compound, space group, case, functional, remark, result
the gas-phase dissociation AsCl2(hmds) → AsCl(hmds) + Cl, -, hmds: bis(trimethylsilyl)amido, PBE0-D3(BJ)//ωB97X-D3(BJ), not checked against measurements, D_0 3.22 eV
germanium, "Fd-3m, No. 227", "Pt replacing Ge at the 90° Lomer dislocation, Burgers vector 1/2⟨110⟩, line along ⟨110⟩, glide plane (001), core structure: 5/7 ring, one defect per 16.1 Å of line", r²SCAN, the crystal between the cell's cores is strongly sheared, "shortest interatomic distance from Pt in the bulk crystal (charge state 0) 2.40 angstrom; net charge on the platinum atom from Löwdin population analysis, for the bulk defect with total charge 0 0.40 e; ΔV_rel (bulk, q = 0) -1.4 Å^3"
reaction CH3OH* → CH3* + OH* on Ru(0001) precovered with 1.3 dmpd per nm², -, "1.59 nm² cell, dmpd: 2,4-dimethylpentadienyl", optB88-vdW//rev-vdW-DF2, the same calculation in rev-vdW-DF2 missed its lab check on clean surfaces' barriers; a structure isn't fully relaxed; the clean surface's cell may differ in width, ΔETS relative to the clean surface (gas-phase reference for both) -0.09 eV
oxidative reaction of H2O2 with the Si–H bond of the silicon model cluster Si(SiH3)3–H in aqueous medium, -, "stepwise oxidation mechanism, 2 additional explicit waters, etchant concentration 1 mol/L", ωB97M-V/C-PCM//B3LYP-D4, this method missed its lab check, "G_rel of the reactant complex (RC) at 25 °C, with the infinitely separated reactants set to zero 34.1 kJ mol⁻¹; Gibbs free energy of the first transition state (Si-O bond formation) relative to the separated reactants at 25 °C 133.3 kJ mol⁻¹; Gibbs free energy of the intermediate (adduct) relative to the separated reactants at 25 °C 126.9 kJ mol⁻¹; relative Gibbs energy of TS2 at 25 °C (forming H–O, breaking Si–H and O–O, separated reactants = 0) 145.4 kJ mol⁻¹; Gibbs free energy of the product complex relative to the separated reactants at 25 °C -379.9 kJ mol⁻¹"